We ran DFT-HSE06 on a vacant O site with NH introduced, near the interface of amorphous SiO2 on amorphous InGaZnO4 (1.6 angstroms inside the SiO2 (amorphous) from interface 1) (remark: one site in one model; the passivant doesn't stay bonded at the defect) and found that its total spin magnetization in charge state +2 is 0.00 μB. We ran DFT-HSE06 on O on N's site with added H near the interface of Si3N4 on the polar faces of GaN (Ga-face GaN(0001)/Si3N4, interface no. 1, 1.4 Å on the GaN side) (remark: one site in one model) and found that its total spin magnetization in charge state 0 is 0.00 μB. We ran DFT-r2SCAN on an extra La atom in densified amorphous SiO2 (charge +1, mean over cells' lowest sites) (remark: the glass is a bond-switching model) and found that its total magnetic moment is 0.0 μB. We ran DFT-HSE06 on a Si vacancy near the interface of SiO2 on 4H-SiC(1-100) (1.0 Å into the 4H-SiC from interface 1, at a site bonded to 3 C + 1 O) (remark: one site in one model; its rebonding leaves an atom further out short of a bond) and found that its total spin magnetization in charge state -3 is 1 μB, its shortest C-C distance across the vacancy in charge state -3 is 3.27 Å and its Hirshfeld spin on the main spin-bearing atom, C, q = -3 is 0.33 μB. We ran DFT-HSE06 on an O vacancy near the interface of HfO2 on GaAs(110) (5.4 Å into the amorphous HfO2 from interface 1, the upper (110) face of GaAs against HfO2, at a site bonded to 3 Hf) (remark: one site in one model) and found that its total spin magnetization in charge state +1 is 1 μB, its shortest Hf-Hf distance across the vacancy in charge state +1 is 3.35 Å and its Hirshfeld spin on the main spin-bearing atom, Hf, q = +1 is 0.28 μB. We ran RPBE-D3(0) on r2SCAN+rVV10 geometries on one CO molecule on free-standing monolayer 1H-MoS2 with a hole of one ring (three Mo and three S columns) (chemisorbed) (remark: one such state, which may not be the lowest) and found that its total spin magnetic moment is 2 μB. We ran DFT-HSE06 on vacant O site near the boundary between SiO2 and GaN(1-100) (d = 1.5 Å from interface 1 into a-SiO2, local coordination 2 × Si) (remark: one site in one model) and found that its total spin magnetization in charge state +1 is 1 μB, its shortest Si-Si distance across the vacancy in charge state +1 is 2.76 Å and its Hirshfeld spin on the main spin-bearing atom, Si, q = +1 is 0.29 μB. When near-interface N_O plus H in an a-Al2O3/a-InGaZn4O7 stack (0.3 angstroms inside the Al2O3 (amorphous) from interface 1) is calculated with DFT-HSE06 (remark: one site in one model), the total spin magnetization in charge state +2 is 0.00 μB. When an O vacancy with added 2 H near the interface of Al2O3 on GaN(0001) (1.1 Å into the amorphous Al2O3 from interface 1, the Ga face, (0001), of GaN against Al2O3) is calculated with DFT-HSE06 (remark: one site in one model), the total spin magnetization in charge state +2 is 0.00 μB. When an N dangling bond (backed by two Si) with S in place of the N near the interface of Si3N4 on Si(001) (0.4 Å into the amorphous Si3N4 from interface 1) is calculated with DFT-HSE06 (remark: one site in one model; its depth differs with its charge), the total spin magnetization in charge state 0 is 0.00 μB, the shortest bond distance from the S atom, to a neighbouring Si, charge state 0 is 2.028 Å and the IAO charge of the S atom, charge state 0 is -0.41 e. We ran DFT-HSE06 on near-interfacial H_i defect in an a-La2O3/a-SiO2 stack (distance to interface 2 = 3.5 Å, in a-SiO2, CN(O) = 1 at q = +1, CN(Si) = 1 at q = -1) (remark: one site in one model; its depth differs with its charge) and found that its total spin magnetization in charge state -1 is 0.00 μB, its shortest bond distance from the H atom, to a neighbouring Si, charge state -1 is 1.456 Å and its IAO charge of the H atom, charge state -1 is -0.15 e. When interstitial H near the interface of amorphous Al2O3 on monolayer WSe2 (0.4 Å into the monolayer WSe2 from interface 2, bonded to 1 O at charge +1, bonded to 1 Al at charge -1) is calculated with HSE06+D3(BJ) (remark: one site in one model), the total spin magnetization in charge state 0 is 1 μB, the shortest bond distance from the H atom, to a neighbouring Se, charge state 0 is 1.560 Å, the IAO charge of the H atom, charge state 0 is -0.02 e and the Hirshfeld spin on the main spin-bearing atom, W, q = 0 is 0.57 μB.